Compound & Case & Theory & Remark & Result \\
\hline
Hf(NEtMe)4 adsorbed on bare Pd(111) & coverage 0.61 per nm², intact & r²SCAN+rVV10 & - & adsorbate net charge from Bader analysis 0.49 e; ΔΦ_ads -1.55 eV \\
SiH₃SiH₂SiH₂ adsorbed on the silicon-terminated (112) face of tetragonal WSi₂ already covered with 8.0 chlorine atoms per square nanometer & 1.24 nm² cell & rev-vdW-DF2 & the surface itself rearranges; the layer rearranges into a lower form than its reference; the layer has a lower arrangement that the search missed; may include a further rebuilding of the surface & q_ads (Bader) 0.26 e; work-function difference between the surface with and without the adsorbate -0.08 eV; largest harmonic frequency of the adsorbed species 2177 1/cm \\
Al-terminated NiAl(100) slab carrying adsorbed Ni(CH₃C(CH₂)CH₃) & - & rev-vdW-DF2 & - & q_ads (Bader) -1.88 e; work function change upon adsorption at one adsorbate per 1.0 nm² -0.22 eV; largest harmonic frequency of the adsorbed species 3015 1/cm \\
C adatom on Si-terminated TaSi₂(101̄2) at an Si precoverage of 15.7 nm⁻² & 1.53 nm² cell & rev-vdW-DF2 & the surface itself rearranges; the layer rearranges into a lower form than its reference; an adsorbed state may be short-lived; the layer has a lower arrangement that the search missed; the layer is metastable & q_ads (Bader) -2.37 e; work-function difference between the surface with and without the adsorbate 0.07 eV; largest harmonic frequency of the adsorbed species 747 1/cm \\
Ru(EtCp)2 adsorbed on Al-terminated RuAl(100) precovered with 2.5 CH3 per nm² & 1.61 nm² cell & rev-vdW-DF2 & - & q_ads (Bader) -0.07 e; work-function difference between the surface with and without the adsorbate -0.64 eV; largest harmonic frequency of the adsorbed species 3146 1/cm \\
CHOH adsorbed on F-precovered Ru(0001) with 11.8 F atoms per nm² & 1.02 nm² cell & rev-vdW-DF2 & - & q_ads (Bader) 0.43 e; work-function difference between the surface with and without the adsorbate -0.42 eV; largest harmonic frequency of the adsorbed species 2958 1/cm \\
SiH(NMe2)3 adsorbed on fluorinated bixbyite In2O3(111), with 3.4 bridging F per nm² & coverage 0.56 per nm², intact & r²SCAN+rVV10 & at best metastable, as a reacted form is lower in r2SCAN+rVV10; a bond of the surface opens & adsorbate net charge from Bader analysis 0.31 e; vacuum energy level shift on adsorption -0.63 eV \\
NbCl5 adsorbed on Si-terminated NbSi2(10-12) precovered with 6.5 CH3 per nm² & 1.53 nm² cell & rev-vdW-DF2 & the surface itself rearranges; includes a transfer of charge that depends on the cell, and is probably overstated; may include a further rebuilding of the surface & q_ads (Bader) -0.51 e; work-function difference between the surface with and without the adsorbate 1.10 eV; largest harmonic frequency of the adsorbed species 425 1/cm \\